First-principles data

We ran r²SCAN+SOC on the (100) surface of La2Au2Ga (P4/mbm) (15.7 Å film) (remark: doubtful: it includes the strain energy of another functional's geometry) and found that its surface energy is 1.06 J m-2.
We ran AM05 on the point defect S(O) (next to 2 La and 2 Sr) in SrLa2O4 (Cmcm) (site fraction 1/16) and found that its calculated maximum gap around the Fermi energy is 2.456 eV and its calculated E_gap (HOMO-LUMO) is 2.456 eV.
We ran r²SCAN+rVV10+SOC on the Rh5CuAl6 (001) surface (Immm) (film 12.8 angstroms in thickness) (remark: doubtful: it includes the strain energy of another functional's geometry) and found that its surface energy is 2.00 J m-2.
We ran SevenNet-0 (machine-learned potential) on Pd4Au (Immm) (remark: without LO-TO splitting) and found that its highest Γ-point phonon frequency is 158 1/cm.
We ran DFT-PBEsol on Cs2Na2Mg3CdSb4 (Cm) and found that its formation energy from the elements is -0.46 eV atom⁻¹.
When the CaY2O2 (101) surface (I4/mmm) (film 11.3 angstroms in thickness) is calculated with MS-PBEl, the workfunction is 2.33 eV.
We ran rVV10 on a neutral Se-on-S antisite (site 2 of 7) in HfSn3S7Se (Cm) (24-atom cell, from the pure elements) and found that its formation energy is 0.37 eV.
When the point defect Y(Ca) in Ca2RuIr3Si4 (P-4m2) (site fraction 1/8) is calculated with DFT (LDA) (remark: doubtful: it includes the strain energy of another functional's geometry), the substitutional energy is -0.80 eV.
We ran r²SCAN+rVV10 on the (110) surface of LaYAu4 (P4/mmm) (10.6 Å film) and found that its density of states N(E) averaged over approximately E_F ± 0.2 eV is 0.472 states/eV per atom.
We ran DFT-HSE06 on the LaIr (10-10) surface (P6_3/mmc) (film 3.8 angstroms in thickness) and found that its calculated bandgap energy is 0.00 eV.
We ran DD-r²SCANH on LuGe2TaO8 (I-4) and found that its calculated maximum gap around the Fermi energy is 5.997 eV and its calculated E_gap (HOMO-LUMO) is 5.997 eV.
When InAu5Sb2 (P2_1/m) is calculated with DFT-r2SCAN, the a-axis length is 4.914 Å, the unit cell dimension b is 12.30 Å and the lattice parameter c is 5.922 Å.